Calculated properties

HISS predicts that the dangling bond of a carbon antisite (top-layer silicon site, bonded to three carbon atoms) near the polar-face 4H-SiC–SiO2 interface of model 4 (0.9 Å into the 4H-SiC from interface 1, the Si face, (0001), of 4H-SiC against SiO2, total charge 0, reaction: C-H + HF → C-F + H2) (remark: one path at one site in one model; an end point may not be fully relaxed; more than one step, with one saddle converged; a lower spin state wasn't relaxed; not checked against measurements) has a saddle-point energy measured from the neutral passivated site and a gas-phase HF molecule at infinite separation of 4.47 eV.
DFT-HSE06 predicts that an As dangling bond (backed by one As, one Ga and one In) near the interface of Al2O3 on As-terminated In0.5Ga0.5As(001) (1.3 Å into the In0.5Ga0.5As from interface 1, the upper As-terminated (001) face of In0.5Ga0.5As against Al2O3, total charge 0, reaction: As-H + HF → As-F + H2) (remark: one path at one site in one model; an end point may not be fully relaxed; more than one step, with one saddle converged; not checked against measurements) has a saddle-point energy measured from the neutral passivated site and a gas-phase HF molecule at infinite separation of 1.59 eV.